Crystal  Case  Theory  Remark  Fermi level above the amorphous ZrO$_2$ VBM at which charge states 0 and -1 have equal formation energy [eV]  E$_c$ − E(0/-1), amorphous ZrO$_2$ [eV]  Fermi level above the amorphous Al$_2$O$_3$ VBM at which charge states 0 and -1 have equal formation energy [eV]  E$_c$ − E(0/-1), amorphous Al$_2$O$_3$ [eV]
H_i point defect near the interface of a-ZrO$_2$ on a-Al$_2$O$_3$  host a-ZrO$_2$, depth from interface 2: 1.9 Å, bonded neighbors: 1 O at q = +1, 2 Zr at q = -1  HSE  one site in one model; a metastable level; the H stays a proton, with its electrons on the stack's own atoms; this method missed its lab check  3.55  1.51  3.16  2.27